Calculated properties

With MS0, we obtain for Y2AuO2 [I4/mmm] a formation enthalpy of -2.8 eV atom⁻¹.

Calculations on RbAuF6 [R-3m, No. 166] (on the lattice of CsAuF6) with DFT-PBEsol yield an average ε∞ of 2.223, an orientationally averaged refractive index in the long-wavelength limit of 1.491, an optical anisotropy Δn (ne − no) of 0.033 and a lowest zone-centre optic mode frequency (negative when imaginary) of 19.59 cm^-1.

Calculations on PdNi2AgSn2 [Cmmm] with DFT-HSE06 yield a DOS within ~0.4 eV of EF of 0.343 states/eV per atom.

Calculations on η-Ti3N2 (at 10 GPa) with DFT-r2SCAN yield a calculated VBM–CBM gap of 0.0 eV.

Calculations on bismuth disulfide [C2/c, No. 15] with DFT-HSE06 yield a cell volume per atom of 25 Å3/atom.

With optB88-vdW, we obtain for palladium a DOS within ~0.2 eV of EF of 2.331 states/eV per atom and an average Fermi velocity of 2.755 10⁵ m/s.

Calculations on ordered BeSn0.5Si0.5P2 [I-4, No. 82] with DFT (LDA) yield a harmonic mean of the directional hole effective masses of 0.261 m0.

With DFT-HSE06, we obtain for ScIn2GaO6 [P-6m2, No. 187] a calculated VBM–CBM gap of 3.5 eV.

With CHGNet 0.3.0 (machine-learned potential), we obtain for W2NiAl3 [R-3m] (-1.5% uniaxial strain along [0001]) a cell volume per atom of 14 Å3/atom.

Calculations on LiZrRhSn [F-43m, No. 216] (-0.75% biaxial strain in the (001) plane) with PBEsol on HSE06 bands + spin-orbit coupling yield an isotropic average of the electron mobility at T = 300 K of 12.29 cm² V⁻¹ s⁻¹, an electron mobility at 300 K averaged over directions in the strained plane of 12.83 cm² V⁻¹ s⁻¹, a μn (300 K, normal to strain plane) of 11.21 cm² V⁻¹ s⁻¹, a μh (300 K, directional average) of 26.61 cm² V⁻¹ s⁻¹, a mean mobility of holes parallel to the strained plane at 300 K of 28.06 cm² V⁻¹ s⁻¹ and an out-of-plane hole mobility at 300 K (normal to the strain plane) of 23.70 cm² V⁻¹ s⁻¹.

Calculations on Ge3Sn3C2 [Cm] with DFT-PBEsol yield a DOS within ~0.2 eV of EF of 0.143 states/eV per atom, a G_VRH of 40.56 GPa, a VRH Young's modulus of 104.4 GPa, a Poisson's ratio (Voigt–Reuss–Hill average) of 0.286, a Vickers hardness (empirical model) of 6.125 GPa and a vL (polycrystal) of 4.689 km s⁻¹.

Calculations on NiPdIn4 [P4/mmm, No. 123] with DFT-HSE06 yield a B0 of 89 GPa.

With DFT-r2SCAN, we obtain for TiHfSb [I4/mmm] (on the lattice of TiTaSb) a ⟨dNN⟩ of 2.733 angstrom and an average distance from the Hf site to its 12 nearest neighbors of 2.965 angstrom.

With DFT-r2SCAN, we obtain for SrCdSbH [P3m1, No. 156] (on the lattice of SrZnSbH) a calculated lowest direct bandgap of 2.217 eV.

With MACE-MPA-0 (machine-learned potential), we obtain for Hg2Pd3 [C2/m, No. 12] a B0 of 113 GPa.

With HISS, we obtain for ordered HgCuAs0.75P0.25 [I4mm, No. 107] a DOS within ~0.4 eV of EF of 0.247 states/eV per atom.